{"compound": "Cl5 In1 Na2 Pb1", "space_group": "Cmc21", "method": "r2SCAN+rVV10", "calculated smallest same-k valence-to-conduction gap with SOC [eV]": 2.59}
{"compound": "Co2Pd4As3", "space_group": "Amm2", "method": "r²SCAN", "average interband ε₂ between 800 and 2500 nm": 35}
{"compound": "Ag1 Co1 Pd2 Sc4", "space_group": "R-3m", "method": "r²SCAN", "number of 4d electrons per silver atom in filled states": 9.7, "Ag 4d-band center vs. E_F (occupied states) [eV]": -5.61}
{"compound": "Hf1 In3 Sc12", "space_group": "P4/mmm", "method": "r²SCAN", "average QTAIM atomic volume of Sc [Å³]": 17.0, "average QTAIM atomic volume of Hf [Å³]": 45.4, "average QTAIM atomic volume of In [Å³]": 40.5}
{"compound": "Cr1 Rh9 Sc2", "space_group": "P4/mmm", "method": "r²SCAN", "Bader partial charge averaged over Sc sites [e]": 1.60, "Bader partial charge averaged over Cr sites [e]": 1.05, "Bader partial charge averaged over Rh sites [e]": -0.47}
{"compound": "MgFeTi4O10", "space_group": "Amm2", "method": "r2SCAN+U", "shear modulus of elasticity [GPa]": 72.2, "E-modulus [GPa]": 191, "Poisson's ratio σ": 0.32, "ρ_calc [g cm⁻³]": 3.89, "modulus of hydrostatic compression [GPa]": 179, "A^U": 0.22, "measured": "Mg0.5Fe0.5Ti2O5 (alloy, pseudobrookite, Cmcm): density 3.904 g/cm³ (X-ray)"}
{"compound": "C12H12FeN10O2", "space_group": "P21/c", "method": "r2SCAN+rVV10", "E_form [eV per atom]": -0.10}
{"compound": "N3 Nb2", "space_group": "Pnma", "method": "r²SCAN", "closest Nb–N contact distance [angstrom]": 2.07}
{"compound": "Rh1 V7", "space_group": "I4/mmm", "method": "r²SCAN", "cell volume per atom [Å3/atom]": 13.2}
{"compound": "Bi3 Pd12 Pt1", "space_group": "P4/mmm", "method": "r²SCAN", "real part of the dielectric function at 633 nm": -6.9, "imaginary part of the dielectric constant at a wavelength of 633 nm": 33}
{"compound": "C3H5N", "space_group": "Pnma", "method": "HSE", "calculated band gap E_g [eV]": 7.66}
{"compound": "delafossite CuNbN2", "method": "r2SCAN shifted to the HSE06 gap", "refractive index n (λ → ∞)": 3.66, "optical permittivity ε_opt": 13.4, "n at 589 nm": 4.34, "birefringence Δn at long wavelengths": 0.302, "optical anisotropy Δn (589 nm)": 0.856, "energy at which direct absorption first reaches 1 per micrometre [eV]": 1.46}
{"compound": "Rb2TlRuCl6", "space_group": "I4/m", "method": "HSE", "maximum absolute local magnetic moment on Ru (atomic-sphere integration) [Bohr magnetons]": 0.75}
{"compound": "La3Ag2In4", "space_group": "C2/m", "method": "r²SCAN", "(ρλ)_max (worst transport axis) [×10⁻¹⁶ Ω m²]": 40.9, "charge-current spin polarization P_j [%]": 31}
{"compound": "F1 Mo1 O1", "space_group": "C2/m", "method": "r2SCAN+U+rVV10", "Bader partial charge averaged over Mo sites [e]": 1.97, "Bader partial charge averaged over O sites [e]": -1.19, "Bader partial charge averaged over F sites [e]": -0.78}
{"compound": "RbK2UBr6", "space_group": "R3", "method": "r2SCAN+U", "number of 4p electrons per rubidium atom in filled states": 6.0, "rubidium 4p band centre (filled states only, valence band top at zero) [eV]": -11.34, "number of 3p electrons per potassium atom in filled states": 6.0, "potassium 3p band centre (filled states only, valence band top at zero) [eV]": -14.10, "number of 6d electrons per uranium atom in filled states": 1.7, "number of 5f electrons per uranium atom in filled states": 3.2}